Simulation summary

Within LAK on r²SCAN geometries, an O atom (bonded to 2 In and 2 Zn; 3.10 Å from the defect) at an O vacancy with one H 2.8 Å away (charge -1; as H on metal; the missing O was bonded to 2 In and 1 Zn; the metals nearest to the vacant site are In at 1.8 Å, Zn at 1.9 Å, In at 2.5 Å, Zn at 2.7 Å and In at 3.6 Å) in amorphous In-Zn oxide (In:Zn = 5:1) (remark: such values missed their lab check; a learned potential made the glass; it may ionize in a larger cell; metals trap two of the electrons, and in HSE06 such forms are almost never as stable as charge +1) is found to have a C_Q(¹⁷O) of -3.39 MHz.
an antiparallel MgCl2/SnS2 heterobilayer with AbC BaC stacking (MgCl2 on top) (stacking listed bottom to top, anions in uppercase, layers strained to a common in-plane lattice constant) was studied in LDA (remark: not checked against measurements), where its relative energy ΔE (reference: AbC AcB stacking) equals 0.88 meV per unit cell, its interlayer spacing d (between the facing atomic planes) equals 2.973 angstrom, its electrostatic potential offset between vacuum plateaus (top minus bottom) equals 131.6 mV, its interlayer shear phonon frequency with the layers treated as rigid equals 19.3 cm^-1 and its wavenumber of the rigid-layer breathing mode equals 37.9 cm^-1.
An O atom (bonded to 4 In at 2.13 to 2.27 Å) in amorphous In-Ga oxide (In:Ga = 2:1) (defect-free, quenched sample 3) was studied in r²SCAN with semicore states (remark: such values missed their lab check; a learned potential made the glass; the sign means little, as η is near 1), where its C_Q(¹⁷O) equals 2.80 MHz.
N2H4(ads) → NH2NH(ads) + H(ads) on Ru(0001) with 1.3 nm⁻² of preadsorbed hexafluoroacetylacetonate (1.59 nm² cell, hfac: hexafluoroacetylacetonate) was studied in harmonic transition-state theory on r²SCAN+rVV10//rev-vdW-DF2 (remark: the same calculation in rev-vdW-DF2 missed its lab check on clean surfaces' barriers; any barrier to entering the layer is left out), where its log10 of the unblocked reaction probability per gas-surface encounter at 300 °C (no blocking by the layer) equals 0.0.
Nitrogen-site carbon neighboring aluminum-site hafnium in wurtzite AlN (space group P6_3mc) (charge +1, spin 1/2, about C3v symmetry, nucleus: Hf with 3 N at 2.02 to 2.03 Å and 1 C at 2.09 Å, part of the defect, 2.09 Å from the atom with the most spin) was studied in HSE06 (remark: the isotropic part lacks core polarization), where its smallest-magnitude principal value of the ¹⁷⁷Hf hyperfine tensor equals 344 MHz, its ¹⁷⁷Hf A-tensor eigenvalue of intermediate magnitude equals 344 MHz and its principal component of A(¹⁷⁷Hf) with the largest absolute value equals 413 MHz.
Si–H bond oxidation in Si(OH)3-H by aqueous H2SO5 (+3 explicit H2O, [preassociated etchant] = 1 M, stepwise oxidation) was studied in LC-ωPBE-D3(BJ)/SMD//B3LYP-D4 (remark: this method missed its lab check), where its complexation free energy at 25 °C (reactant complex minus separated reactants) equals 16.8 kJ/mol, its relative Gibbs free energy of TS1 (Si-O bond forming and 2 H transfers, 25 °C, separated reactants set to zero) equals 53.2 kJ/mol, its ΔG of the adduct intermediate with respect to the separate reactants at 25 °C equals 48.8 kJ/mol, its second-transition-state Gibbs free energy relative to the reactant asymptote, H-O forms, Si-H breaks, O-O breaks and 2 H transfers, 25 °C equals 111.7 kJ/mol and its free energy of the product complex with respect to the isolated reactants at 25 °C equals -450.0 kJ/mol.
Within r²SCAN+rVV10, the etch reaction ZrF4(s) + 4 CH3COOH(g) → Zr(CH3COO)4(g) + 4 HF(g) of bulk ZrF4 (space group C2/c) is found to have an energy change of the overall reaction per etched atom of 2.97 eV.
a Ge monovacancy near the interface between SiO2 and Ge(001) (4.9 Å past interface 1 into germanium, position bonded to 4 Ge, electron chemical potential at the Ge VBM, atomic chemical potential from Ge) was studied in HSE06 (remark: one site in one model; not converged with the cell's size; not checked against measurements), where its ΔEf, charge state +1 equals 3.43 eV, its ΔEf, charge state 0 equals 3.09 eV, its ΔEf, charge state -1 equals 3.14 eV, its ΔEf, charge state -2 equals 3.42 eV and its ΔEf, charge state -3 equals 4.12 eV.
Within BEEF-vdW on rev-vdW-DF2 geometries, an ordered monolayer of the sulfonic acid C18H38O3S (R-SO3H → RSO3* + H*, R = octadecyl, H* on a surface anion) on bare α-Al2O3(1-102) slab (remark: not checked against measurements; a small difference, which magnifies errors) is found to have a grafting energy per additional molecule between grafting densities of 2.74 and 4.11 nm⁻² (negative = favourable) of -3.6 eV.
H2(ad) → 2 H(ad) on the hfac-precovered Ir(211) surface, 2.2 hfac per nm² (1.82 nm² cell, hfac: hexafluoroacetylacetonate) was studied in harmonic transition-state theory on r²SCAN+rVV10//rev-vdW-DF2 (remark: the same calculation in rev-vdW-DF2 missed its lab check on clean surfaces' barriers; any barrier to entering the layer is left out; the saddle is mainly another motion than the bond's breaking), where its log10 of the unblocked reaction probability per gas-surface encounter at 300 °C (no blocking by the layer) equals 0.0.
Within optB86b-vdW, a heterostructure of monolayer SnS2 on polar monolayer CuBiP2S6 (cells: √3×√3 on 1×1, rotation: 30°, strained to fit: polar layer, its dipole: toward SnS2, its contact side: with Cu) (remark: not checked against measurements) is found to have an E_CBM(SnS2) − E_CBM(polar layer) of -1.316 eV and a vacuum-aligned CBM of SnS2 (vacuum reference below the polar layer) of -5.599 eV.
a Cr monomer on Cu(110) was studied in RPBE (remark: the same calculation in r2SCAN+rVV10 missed its lab check on barriers), where its lowest hopping diffusion barrier equals 0.162 eV, its Ea for hopping along the second-fastest diffusion direction equals 1.005 eV and its E_exch, barrier for swapping with a top-layer atom equals 0.243 eV.
Within r²SCAN (VASP), the Li interstitial at a (110) APB in GaAs (space group F-43m) (after an in-plane translation from the ideal structure, charge state +1, relative to its most stable bulk site) (remark: not checked against measurements) is found to have a segregation energy at a site with 3 gallium and 1 arsenic neighbours, 1.0 Å from the fault centre of 0.077 eV, a segregation energy at a site with 1 gallium and 3 arsenic neighbours, 1.0 Å from the fault centre of 0.040 eV, a segregation energy at a site with 4 gallium and 6 arsenic neighbours, 3.0 Å from the fault centre of 0.069 eV, a relative energy of the site adjacent to 4 arsenic atoms at a distance of 3.0 Å from the middle of the fault of 0.121 eV, a relative energy of the site adjacent to 4 arsenic atoms at a distance of 5.0 Å from the middle of the fault of -0.015 eV and a segregation energy at a site with 4 gallium and 6 arsenic neighbours, 5.0 Å from the fault centre of 0.140 eV.
Carbon-site boron neighboring carbon-site boron in β-SiC (3C polytype, charge +1, spin 1/2, about Cs symmetry, nucleus: Si with 3 C at 1.88 to 1.89 Å and 1 B at 1.96 Å, 1.96 Å from the atom with the most spin, mean of 2 alike) was studied in r²SCAN on HSE06 geometries (remark: probably depends on the cell's size; the isotropic part lacks core polarization), where its A_iso(²⁹Si) equals 9.44 MHz and its axial spin-dipolar term b of the ²⁹Si A-tensor (A∥ = a_iso + 2b) equals -3.57 MHz.
cubic BN (F-43m) with a 6.25% Ge fraction on the N sublattice (5.3×10²¹ cm⁻³) (neutral impurities periodically arranged on sites of -43m symmetry, undoped crystal's r2SCAN cell dimensions, no spin-orbit interaction) was studied in LAK on r²SCAN geometries (remark: not checked against measurements; another form is close in energy, and other methods may prefer it; its carriers are neither clearly free nor bound; the valence band edge is ill-defined), where its theoretical band centre of the majority-spin Ge p impurity band in the band gap above the VBM equals 1.49 eV, its theoretical bottom of the majority-spin germanium p level in the gap above the valence band edge equals 1.09 eV, its theoretical E_top of the majority-spin Ge p gap level − E_VBM equals 1.98 eV, its occupancy of the majority-spin Ge p level in the band gap equals 100 % and its Ge weight of the majority-spin Ge p gap level equals 35 %.
Within PBEsol + defect scattering theory, Ge on Si's site near Si on Ni's site in NiSi2 (space group Fm-3m) (remark: not checked against measurements; the real crystal may never be dilute in its defects) is found to have a dρ_0/dc (c → 0) of 15.2 μΩ cm per at.%.